orthorhombic MoWCo4Ni2 (space group #65) by r2SCAN => mean distance from Mo to its 12 nearest neighbours 2.525 Å